D019 Ti₃Ga (P6₃/mmc) by PET-MAD-S 1.6 (machine-learned potential) => enthalpy of formation -0.4 eV/atom
ScGaInN3 (Pc), 2 + 2 superlattice by SevenNet-l3i5+D3(BJ) (machine-learned potential) => enthalpy of formation -0.7 eV/atom
In₂SeS, nanosheet, 180°-twisted bilayer, Se-on-In stacking by PBE+D3(BJ) => computed bandgap energy 1.2 eV
Cd₄S₂TeSe (P4̄m2), superlattice with 2/2 periodicity by GGA-PBEsol => cell volume per atom 28 A^3/atom
Sb2Se2Te, sheet, two layers, turned 180°, Se over Te by PBE+D3(BJ) => ionization potential (IP) 5.1 eV
tungsten disulfide (WS₂), nanosheet, bilayer, 0° twist, S atop S by PW91 => electron affinity χ 3.9 eV
cubic perovskite cesium lead chloride by GGA-PBEsol => computed bandgap energy 1.7 eV
cadmium diarsenide (CdAs₂) (I4₁22) by DFT-LDA (remark: doubtful: the gap is so narrow that the bands may be crossed or inverted) => computed bandgap energy 0.1 eV [experimental value: band gap 1.0 eV (tetragonal)]
gallium phosphide (GaP) (R3̄m) by GGA-PBE => cell parameter a 3.883 Å, c-axis length 19.30 Å, crystal density 3.982 g/cm3, mean NN distance 2.310 Å, mean bond length at the P site for 4-fold coordination 2.356 Å [experimental value: GaP (zincblende, F-43m): density 4.129 g/cm³]
Ga2Al2As3Sb (C2) by PET-MAD-S 1.6 (machine-learned potential) => bulk modulus K 63 GPa
platinum diselenide (PtSe₂), nanosheet by PBE+rVV10L => electron affinity χ 4.4 eV
TaNbN₂ (P321) by GGA-PBE => DOS within ~0.4 eV of E_F 0.118 states/eV per atom
Mo4NiPtAg2 (Pmm2), 1 + 1 superlattice by TPSS => computed bandgap energy 0.0 eV
BiSbSeTe₂, nanosheet, 180°-twisted bilayer, Te-on-Sb stacking by PBE+D3(BJ) (remark: doubtful) => ionization potential (IP) 4.9 eV
CdHgZnS₃ (P3m1) by GGA-PBEsol => electron band mass 0.07 m_0
Li₂BrCl (P3̄m1), superlattice with 3/3 periodicity by revPBE+D3(BJ) => cell volume per atom 18 A^3/atom
ScBiSe₂Te, nanosheet by LDA (VWN) => computed bandgap energy 1.4 eV
Ca4P2O (I4/mmm) by GGA-PBEsol => cell volume per atom 21 A^3/atom
Na₂TaNbO₆ (R3) by HSE => computed bandgap energy 4.1 eV
RuRhCo₂ (P3m1) by SCAN => DOS within ~0.4 eV of E_F 0.967 states/eV per atom, spin polarization ratio near the Fermi energy -17.84 %, maximum local spin moment 1.936 μ_B
MnFePtNi (R3m) by LDA (VWN) (remark: not the ground state; doubtful: the average over energy may be far from the value at the Fermi level itself, and can even change the other way) => DOS within ~0.4 eV of E_F 1.343 states/eV per atom
BiSbSTe2, sheet, two layers, parallel, Te over S by HSE (remark: doubtful) => ionization potential (IP) 6.3 eV
CaLa (P4/mmm), superlattice with 1/1 periodicity by SCAN => cell volume per atom 40 A^3/atom
Hf₂Ti₂CN (P2), superlattice with 2/2 periodicity by GGA-PBEsol => DOS within ~0.4 eV of E_F 0.541 states/eV per atom
zirconium monochloride (ZrCl), nanosheet by PBE+D3(BJ) => WF 3.8 eV
gallium(II) sulfide (GaS), nanosheet, bilayer, 180° twist, S on top of S by MS2 => electron affinity χ 3.8 eV
KSnSb (P6₃mc) by PET-OMAD-S (machine-learned potential) => bulk modulus K 22 GPa
SrCaN (P2/m), superlattice with 1/1 periodicity by optB88-vdW => DOS within ~0.4 eV of E_F 0.330 states/eV per atom
Al₂Ga₂P₂AsSb (C2), superlattice with 1/1 periodicity by GGA-PBEsol => enthalpy of formation -0.3 eV/atom
K2Cu2MnCdS4 (P-4m2), 1 + 1 superlattice by GGA-PBEsol => hole effective mass m_h* harmonically averaged over directions 0.776 m_0, maximum local spin moment 3.959 μ_B
InGaS₂, nanosheet by DFT-LDA => computed smallest valence-to-conduction band gap at the same k-point 2.209 eV
platinum disulfide (PtS₂), nanosheet by PBE+D3(BJ) => ionization potential (IP) 6.3 eV